[optB86b-vdW on r²SCAN geometries] RuSi (space group Pm-3m), dissolved Mn, rich limits set by the pure elements or spontaneous vacancies, ignoring other compounds (remark: not checked against measurements): equilibrium activation energy of diffusion as an interstitial, from its most stable site (Ru-rich) = 6.10 eV, equilibrium activation energy of diffusion as an interstitial, from its most stable site (Si-rich) = 6.71 eV
[DFT (r2SCAN)] tantalum nitride (TaN) (space group P-6m2), In impurity, rich limits set by the pure elements or spontaneous vacancies, ignoring other compounds (remark: not checked against measurements): equilibrium activation energy of diffusion as an interstitial, from its most stable site (Ta-rich) = 14.05 eV, equilibrium activation energy of diffusion as an interstitial, from its most stable site (N-rich) = 16.71 eV
[DFT (r2SCAN)] niobium carbide (NbC) (space group Fm-3m), Mg impurity, rich limits set by the pure elements or spontaneous vacancies, ignoring other compounds (remark: not checked against measurements; this route is in doubt): equilibrium activation energy of diffusion as an interstitial, from its most stable site (Nb-rich) = 9.66 eV, equilibrium activation energy of diffusion as an interstitial, from its most stable site (C-rich) = 9.72 eV
[RPBE on r²SCAN geometries] tantalum nitride (Ta4N5) (space group I4/m), Li impurity, rich limits set by the pure elements or spontaneous vacancies, ignoring other compounds (remark: not checked against measurements; this route is in doubt): equilibrium activation energy of diffusion as an interstitial, from its most stable site (Ta-rich) = 5.09 eV, equilibrium activation energy of diffusion as an interstitial, from its most stable site (N-rich) = 5.88 eV
[PBEsol on r²SCAN geometries] molybdenum nitride (MoN) (space group Pnma), Zn impurity, rich limits set by the pure elements or spontaneous vacancies, ignoring other compounds (remark: not checked against measurements; the perfect host can distort, which makes this less sure; this route is in doubt): equilibrium activation energy of diffusion as an interstitial, from its most stable site (Mo-rich) = 7.57 eV, equilibrium activation energy of diffusion as an interstitial, from its most stable site (N-rich) = 8.64 eV
[PBEsol on r²SCAN geometries] titanium silicide (TiSi2) (space group Fddd), Be impurity, rich limits set by the pure elements or spontaneous vacancies, ignoring other compounds (remark: not checked against measurements): equilibrium activation energy of diffusion as an interstitial, from its most stable site (Ti-rich) = 2.11 eV, equilibrium activation energy of diffusion as an interstitial, from its most stable site (Si-rich) = 1.46 eV
[optB86b-vdW on r²SCAN geometries] zirconium carbide (ZrC) (space group Fm-3m), Fe impurity, rich limits set by the pure elements or spontaneous vacancies, ignoring other compounds (remark: not checked against measurements): equilibrium activation energy of diffusion as an interstitial, from its most stable site (Zr-rich) = 2.09 eV, equilibrium activation energy of diffusion as an interstitial, from its most stable site (C-rich) = 3.22 eV
[optB86b-vdW on r²SCAN geometries] vanadium nitride (V2N) (space group P-31m), Ir impurity, rich limits set by the pure elements or spontaneous vacancies, ignoring other compounds (remark: not checked against measurements): equilibrium activation energy of diffusion as an interstitial, from its most stable site (V-rich) = 4.35 eV, equilibrium activation energy of diffusion as an interstitial, from its most stable site (N-rich) = 6.00 eV
[PBEsol on r²SCAN geometries] MoSi2 (space group I4/mmm), dissolved Cr, rich limits set by the pure elements or spontaneous vacancies, ignoring other compounds (remark: not checked against measurements; may not be converged with the cell's size; this route is in doubt): equilibrium activation energy of diffusion as an interstitial, from its most stable site (Mo-rich) = 6.27 eV, equilibrium activation energy of diffusion as an interstitial, from its most stable site (Si-rich) = 8.07 eV
[DFT (r2SCAN)] Hf (space group P63/mmc), Be impurity (remark: this method missed its lab check): equilibrium activation energy of diffusion as an interstitial, from its most stable site = 1.72 eV
[optB86b-vdW on r²SCAN geometries] iridium oxide (IrO2) (space group P42/mnm), Mn impurity, rich limits set by the pure elements or spontaneous vacancies, ignoring other compounds (remark: not checked against measurements): equilibrium activation energy of diffusion as an interstitial, from its most stable site (Ir-rich) = 4.36 eV, equilibrium activation energy of diffusion as an interstitial, from its most stable site (O-rich) = 7.19 eV
[DFT (r2SCAN)] IrSi (space group Pnma), dissolved W, rich limits set by the pure elements or spontaneous vacancies, ignoring other compounds (remark: not checked against measurements): equilibrium activation energy of diffusion as an interstitial, from its most stable site (Ir-rich) = 4.04 eV, equilibrium activation energy of diffusion as an interstitial, from its most stable site (Si-rich) = 4.70 eV
[optB86b-vdW on r²SCAN geometries] Ti2N (space group P42/mnm), dissolved Na, rich limits set by the pure elements or spontaneous vacancies, ignoring other compounds (remark: not checked against measurements): equilibrium activation energy of diffusion as an interstitial, from its most stable site (Ti-rich) = 2.16 eV, equilibrium activation energy of diffusion as an interstitial, from its most stable site (N-rich) = 4.34 eV
[RPBE on r²SCAN geometries] tantalum carbide (Ta2C) (space group P-3m1), Nb impurity, rich limits set by the pure elements or spontaneous vacancies, ignoring other compounds (remark: not checked against measurements; a lower, disordered structure isn't counted; this route is in doubt): equilibrium activation energy of diffusion as an interstitial, from its most stable site (Ta-rich) = 10.48 eV, equilibrium activation energy of diffusion as an interstitial, from its most stable site (C-rich) = 11.47 eV
[PBEsol on r²SCAN geometries] Nb (space group Im-3m), Ag impurity (remark: the same calculation in r2SCAN missed its lab check): equilibrium activation energy of diffusion as an interstitial, from its most stable site = 4.15 eV
[RPBE on r²SCAN geometries] nickel silicide (NiSi2) (space group Fm-3m), In impurity, rich limits set by the pure elements or spontaneous vacancies, ignoring other compounds (remark: not checked against measurements): equilibrium activation energy of diffusion as an interstitial, from its most stable site (Ni-rich) = 5.89 eV, equilibrium activation energy of diffusion as an interstitial, from its most stable site (Si-rich) = 5.42 eV
[DFT (r2SCAN)] molybdenum phosphide (MoP) (space group P-6m2), Mg impurity, rich limits set by the pure elements or spontaneous vacancies, ignoring other compounds (remark: not checked against measurements): equilibrium activation energy of diffusion as an interstitial, from its most stable site (Mo-rich) = 5.37 eV, equilibrium activation energy of diffusion as an interstitial, from its most stable site (P-rich) = 6.78 eV
[RPBE on r²SCAN geometries] TaSi2 (space group P6222), dissolved Pd, rich limits set by the pure elements or spontaneous vacancies, ignoring other compounds (remark: not checked against measurements): equilibrium activation energy of diffusion as an interstitial, from its most stable site (Ta-rich) = 4.39 eV, equilibrium activation energy of diffusion as an interstitial, from its most stable site (Si-rich) = 3.79 eV
[PBEsol on r²SCAN geometries] niobium nitride (Nb2N) (space group P-31m), Mg impurity, rich limits set by the pure elements or spontaneous vacancies, ignoring other compounds (remark: not checked against measurements): equilibrium activation energy of diffusion as an interstitial, from its most stable site (Nb-rich) = 6.69 eV, equilibrium activation energy of diffusion as an interstitial, from its most stable site (N-rich) = 8.29 eV
[RPBE on r²SCAN geometries] hafnium nitride (HfN) (space group Fm-3m), V impurity, rich limits set by the pure elements or spontaneous vacancies, ignoring other compounds (remark: not checked against measurements): equilibrium activation energy of diffusion as an interstitial, from its most stable site (Hf-rich) = 8.03 eV, equilibrium activation energy of diffusion as an interstitial, from its most stable site (N-rich) = 8.80 eV
[optB86b-vdW on r²SCAN geometries] niobium nitride (Nb4N3) (space group I4/mmm), In impurity, rich limits set by the pure elements or spontaneous vacancies, ignoring other compounds (remark: not checked against measurements): equilibrium activation energy of diffusion as an interstitial, from its most stable site (Nb-rich) = 6.68 eV, equilibrium activation energy of diffusion as an interstitial, from its most stable site (N-rich) = 8.69 eV
[RPBE on r²SCAN geometries] cobalt silicide (CoSi2) (space group Fm-3m), Be impurity, rich limits set by the pure elements or spontaneous vacancies, ignoring other compounds (remark: not checked against measurements): equilibrium activation energy of diffusion as an interstitial, from its most stable site (Co-rich) = 2.45 eV, equilibrium activation energy of diffusion as an interstitial, from its most stable site (Si-rich) = 2.69 eV
[DFT (r2SCAN)] nickel silicide (Ni3Si) (space group Pm-3m), Mo impurity, rich limits set by the pure elements or spontaneous vacancies, ignoring other compounds (remark: not checked against measurements): equilibrium activation energy of diffusion as an interstitial, from its most stable site (Ni-rich) = 6.32 eV, equilibrium activation energy of diffusion as an interstitial, from its most stable site (Si-rich) = 5.49 eV